- cleavage of fluorine from surface-bound Al(C2H5)F, with Al(C2H5) and F both staying adsorbed, on Al3Ta(110) terminated by aluminum: rev-vdW-DF2 (remark: this method puts whole depositions too far uphill) reaction energy (each species adsorbed separately) 0.66 eV
- a-SiO2 slab with 4.1 surface OH per nm², reaction O-H* + BuCCH → O-(BuCCH·H)* (BuCCH = 1-hexyne), 1.45 nm² supercell: ωB97M-V//r2SCAN+rVV10 (remark: not checked against measurements; one patch of a glass that a learned potential made; the slab has a lower form) reaction energy (from the separated reactants to the adsorbed products, with the surface annealed) -1.64 eV
- model native oxide of Mo: a-MoO3, 4.1 OH nm⁻², reaction Hf(OiPr)4 → Hf(OiPr)3* + OiPr* (Hf(OiPr)4 = tetraisopropoxohafnium), 1.46 nm² supercell: HSE06-D3(BJ)//r2SCAN+rVV10 (remark: not checked against measurements; one patch of a glass that a learned potential made) reaction energy (from the separated reactants to the adsorbed products) -1.82 eV
- MeC(NMe)2* + NH3* → MeC(NMe)(NHMe)* + NH2* on Ru(0001), HMe-amd: N,N'-dimethylacetamidine, Me-amd: N,N'-dimethylacetamidinate: RPBE//rev-vdW-DF2 (remark: not checked against measurements) reaction energy (each species adsorbed separately) 0.41 eV